First-principles data

With r²SCAN with HSE06 band edges, we obtain for niobium at the hafnium position in ordered Hf0.25Zr0.75O2 in I-42m, #121 (at the chemical potential limit most favorable to the defect) a charge-state +1 formation energy (EF at the VB maximum) of -3.85 eV, a charge-state 0 formation energy (EF at the VB maximum) of 0.42 eV and a charge-state -1 formation energy (EF at the VB maximum) of 5.05 eV.
Calculations on lanthanum at the barium position in monoclinic Ba2BiTaO6 (at the chemical potential limit most favorable to the defect) with r²SCAN with HSE06 band edges (remark: The perfect crystal gains by a distortion that a defect or a carrier set off in another calculation, so it is probably unstable at 0 K, and these numbers are for the undistorted form) yield a charge-state +1 formation energy (EF at the VB maximum) of -0.61 eV and a charge-state -1 formation energy (EF at the VB maximum) of 5.34 eV.
Calculations on manganese at the zinc position in ordered ZnSe0.5S0.5 in P3m1, #156 (growth environment in which the defect forms most readily, lattice site 1b (1/3, 2/3, 0.48)) with r²SCAN with HSE06 band edges yield a charge-state +1 formation energy (EF at the VB maximum) of 0.38 eV and a charge-state 0 formation energy (EF at the VB maximum) of 0.24 eV.
Calculations on tungsten at the niobium position in fergusonite yttrium niobate (at the chemical potential limit most favorable to the defect) with r²SCAN with HSE06 band edges yield a charge-state +1 formation energy (EF at the VB maximum) of -3.65 eV, a charge-state 0 formation energy (EF at the VB maximum) of 0.44 eV and a charge-state -1 formation energy (EF at the VB maximum) of 5.20 eV.
Calculations on the strontium self-interstitial in SrZr(PO4)2 in P-1, #2 (at the chemical potential limit most favorable to the defect) with r²SCAN with HSE06 band edges (remark: further charges may be stable) yield a charge-state +1 formation energy (EF at the VB maximum) of 0.24 eV and a charge-state 0 formation energy (EF at the VB maximum) of 5.46 eV.
Calculations on S on Cl's site in UO2Cl2 in Pnma (in equilibrium with the phases into which the crystal would decompose) with r²SCAN with HSE06 band edges yield a charge-state +2 formation energy (EF at the VB maximum) of 0.23 eV.
With r²SCAN with HSE06 band edges, we obtain for Co on Zn's site in Zn3(AsO4)2 in P21/c (site 2a at 0 0 0, in the growth that favours it most) (remark: further charges may be stable) a charge-state 0 formation energy (EF at the VB maximum) of 0.25 eV.
With r²SCAN with HSE06 band edges, we obtain for cobalt at the aluminum position in La4Al2O9 in P2_1/c, #14 (4e position (0.15, 0.19, 0.62), grown under conditions most conducive to this defect) a charge-state 0 formation energy (EF at the VB maximum) of 0.23 eV.
With r²SCAN with HSE06 band edges, we obtain for Sc vacancy in Ca2ScSbO6 in P21/c (in the growth that favours it most) (remark: further charges may be stable) a charge-state +3 formation energy (EF at the VB maximum) of 2.42 eV.
Calculations on tin at the antimony position in NbSbO4 in Pna2_1, #33 (at the chemical potential limit most favorable to the defect) with r²SCAN with HSE06 band edges (remark: further charges may be stable) yield a charge-state +1 formation energy (EF at the VB maximum) of -0.29 eV.
Calculations on vanadium at the germanium position in potassium germanyl phosphate in Pna2_1, #33 (Wyckoff position 4a at (0.13, 0.5, 0.56), chemical potentials most favourable to the defect) with r²SCAN with HSE06 band edges (remark: further charges may be stable) yield a charge-state 0 formation energy (EF at the VB maximum) of -0.02 eV.
Calculations on a nitrogen vacancy defect in Ba2GaGeN in P2_1/m, #11 (at the chemical potential limit most favorable to the defect) with r²SCAN+rVV10 with HSE06 band edges (remark: further charges may be stable) yield a charge-state +2 formation energy (EF at the VB maximum) of 0.41 eV, a charge-state +1 formation energy (EF at the VB maximum) of -0.03 eV and a charge-state 0 formation energy (EF at the VB maximum) of 0.34 eV.